Computed values

Compound, Symmetry, Theory, Direct absorption edge (α = 1 μm⁻¹) [eV], Calculated E_onset − E_g [eV], Direct absorption edge (α = 10 μm⁻¹) [eV], Coefficient of direct absorption for 589 nm light [per μm], η_max of an ideal 0.5 μm thick solar cell (direct transitions only) [%]
AlGaRb2Se4, Fddd, r2SCAN+rVV10 shifted to the HSE06 gap, 3.72, 0.42, 4.21, 0.00, 0.6
CoNaHP2O7, P1, r2SCAN+U shifted to the HSE06 gap, 5.51, 0.48, 7.42, 0.00, 0.0
GdLaO2Br2, P4mm, r2SCAN+rVV10 shifted to the HSE06 gap, 5.47, 0.10, 5.79, 0.00, 0.0
Co2TeO3F2, Pnma, r2SCAN+U shifted to the HSE06 gap, 4.54, 0.13, 5.18, 0.00, 0.0
GdKP4O12, C2/c, r2SCAN shifted to the HSE06 gap, 7.51, 0.07, 9.79, 0.00, 0.0
RbTlGa2F8, I-4, r2SCAN shifted to the HSE06 gap, 6.32, 0.10, 6.33, 0.00, 0.0
C28H28N2Ni2O14, P-1, r2SCAN+rVV10 shifted to the HSE06 gap, 3.61, 0.00, 3.72, 0.00, 0.8
C4H9NaO7, P-1, r2SCAN+rVV10 shifted to the HSE06 gap, 4.72, 0.22, 4.92, 0.00, 0.0